Calculated properties

* hexagonal MgPtGa intermetallic in P6₃/mmc: PET-OMat-S (machine-learned potential) formation energy -0.68 eV per atom
* tetragonal Sc₄Au₂TlCd intermetallic in P4/mmm, m/n superlattice, m = 2, n = 2: TM (remark: doubtful: it includes the strain energy of another functional's geometry) formation energy -0.51 eV per atom